Compound  Symmetry  System  Theory  Remark  Result  lab value
Al<sub>2</sub>Ga  I4/mmm, tetragonal  at p = 7.5 GPa  PBEsol  -  lowest optical phonon frequency at Γ (imaginary shown as negative) 114.5 1/cm  -
wurtzite indium(III) arsenide  P6<sub>3</sub>mc, hexagonal  +0.5% biaxial strain parallel to (11-20)  GFN1-xTB (tight binding)  -  lowest optical phonon frequency at Γ (imaginary shown as negative) 16.33 1/cm  -
Sc<sub>2</sub>Ge<sub>2</sub>Se<sub>5</sub>  P-3m1, trigonal  -  r2SCAN  -  computed direct band gap 0.995 eV  -
ordered Sc<sub>0.6</sub>Ga<sub>0.4</sub>N  I4/mmm, tetragonal  +3% biaxial strain parallel to (100)  PBEsol  doubtful: the gap is so narrow that the bands may be crossed or inverted  computed direct band gap 0.050 eV  -
Zn4S3Se  P3m1  +1% uniaxial strain along [0001]  LDA  -  average electron effective mass 0.15 m₀  -
ZnHgPbS<sub>3</sub>  P3m1, trigonal  -  MACE-MPA-0 (machine-learned potential)  -  volume 27.0 A^3/atom  -
Mg<sub>2</sub>Li  P-3m1, trigonal  -  PBEsol  -  D(E) averaged from about 0.2 eV below to about 0.2 eV above E<sub>F</sub> 0.439 states/eV per atom; G<sub>H</sub> 14.91 GPa; E<sub>VRH</sub> 38.05 GPa; elastic modulus C<sub>11</sub> 51.96 GPa; elastic modulus C<sub>12</sub> 28.92 GPa; elastic modulus C<sub>13</sub> 7.92 GPa  -
GeSi<sub>2</sub>O<sub>6</sub>  C222, orthorhombic  +2.4% biaxial strain parallel to (100)  rigid-ion Morse (force field)  -  ΔE vs. the undeformed cell 10.32 meV/atom; mean biaxial stress (tension positive) 4.639 GPa  -
AsNbO<sub>4</sub>  Cmmm, orthorhombic  -  PBE  -  hole eff. mass (directional harmonic avg.) 1.437 m₀  -
stannic oxide (SnO<sub>2</sub>)  P3<sub>1</sub>21, trigonal  -  SevenNet-l3i5 (machine-learned potential)  -  ΔE<sub>f</sub> -1.32 eV atom⁻¹  SnO2 (rutile, P42/mnm): formation enthalpy -138.8 kcal/mol
ordered HgS<sub>0.5</sub>Se<sub>0.5</sub>  P3m1, trigonal  -  PET-OMAD-S (machine-learned potential)  -  volume 27.0 A^3/atom  -
rock-salt titanium mononitride  -  -  revPBE  -  D(E) averaged from about 0.2 eV below to about 0.2 eV above E<sub>F</sub> 0.408 states/eV per atom; average Fermi velocity 7.226 10⁵ m/s  -
MgSiAs<sub>2</sub>O<sub>8</sub>  Amm2, orthorhombic  [010] axis strained uniaxially by -1%  mBJ  doubtful  hole eff. mass (directional harmonic avg.) 3.617 m₀  -
Cd2SSe  P-4m2  +2% uniaxial strain along [100], other dimensions held  Stillinger-Weber (force field)  -  lowest optical phonon frequency at Γ (imaginary shown as negative) 115.9 1/cm  -
marcasite-type iron diphosphide  -  (001)-plane biaxial strain: +4.5%, cell clamped out of plane  GW (G₀W₀@PBE)  -  computed direct band gap 0.814 eV  -
C15 Fe<sub>2</sub>Zr  Fd-3m, cubic  [110] axis strained uniaxially by -2.25%  PBEsol  -  density ρ 8.155 g/cm3; average nearest-neighbor distance 2.560 Å; minimum distance from Zr to its nearest neighbors 2.831 Å; first-shell Zr bond distance (max.) 3.012 Å; average lateral strain 0.685 %  unstrained Fe2Zr (Fd-3m): density 7.7 g/cm³
ZnSn<sub>4</sub>Se<sub>5</sub>  I4/mmm, tetragonal  at p = 1.5 GPa  PBEsol  -  volume strain ε<sub>V</sub> -2.908 %  -
AgNaO  I4/mmm, tetragonal  I-4m2 before relaxation  WC  -  computed band-gap energy 1.20 eV  -
aluminium oxide (Al<sub>2</sub>O<sub>3</sub>)  R-3, rhombohedral  -  PBE0@PBE  -  computed band-gap energy 8.34 eV  Al2O3 (phase not stated): band gap 8.8 eV (direct)
Ge<sub>2</sub>OF<sub>5</sub>  C2/m, monoclinic  -  PBE  -  volume 12.2 A^3/atom  -
TaTiHfN<sub>3</sub>  P3m1, trigonal  -  r2SCAN  -  D(E) averaged from about 0.4 eV below to about 0.4 eV above E<sub>F</sub> 0.383 states/eV per atom  -
Ni<sub>5</sub>Co<sub>4</sub>Fe<sub>2</sub>Mn  Pmmm, orthorhombic  at p = 4 GPa  r2SCAN+rVV10  -  D(E) averaged from about 0.4 eV below to about 0.4 eV above E<sub>F</sub> 0.672 states/eV per atom; spin polarization ratio near the Fermi energy -53.83 %; maximum spin magnetic moment on a single atom 3.324 Bohr magnetons  -
Cu<sub>5</sub>IrWTi<sub>3</sub>  Amm2, orthorhombic  at p = 8 GPa  WC  -  D(E) averaged from about 0.2 eV below to about 0.2 eV above E<sub>F</sub> 0.673 states/eV per atom  -
PdNi<sub>3</sub>  P-6m2, hexagonal  -  MACE-MPA-0 (machine-learned potential)  -  bulk modulus K 194 GPa  -